Computed values

At the r²SCAN+rVV10 level, a polar tetragonal (P4mm) PbZr0.5Ti0.5O3(001) slab between the (001) faces of two short-circuited copper electrodes (16 cation planes thick, ending in (Zr,Ti)O2 below and PbO above, ordered alloy, fcc Cu strained to fit the film, single domain, polarized away from the top interface, at the interface that the polarization points toward) (remark: not checked against measurements; an interface reacted) shows a N_contacts/A for Zr(film)–Cu(electrode) of 15.7 per nm², a closest Zr(film)···Cu(electrode) contact of 2.58 angstrom, a mean contact distance between the film's zirconium and the electrode's copper atoms of 3.22 angstrom, a N_contacts/A for Ti(film)–Cu(electrode) of 12.6 per nm², a closest Ti(film)···Cu(electrode) contact of 2.91 angstrom and a mean contact distance between the film's titanium and the electrode's copper atoms of 2.93 angstrom.